Within PBEsol, O₃RuSr (I4/mcm) is found to have a density of 6.596 g/cm³, a mean distance to the nearest neighbour of 2.086 Å, a lattice constant a of 5.489 Å, a lattice constant c of 7.911 Å and a shortest distance from Ru to another atom of 1.973 Å. Experiment gives O3RuSr (orthorhombic perovskite, Pnma) a density of 6518 kg/m³.
Within HSE06, C₈PbSi₇ (P3m1) (at 5 GPa) (remark: doubtful: the step to a band edge, which was taken from another method's bands, may not hold here) is found to have a calculated band gap of 0.82 eV.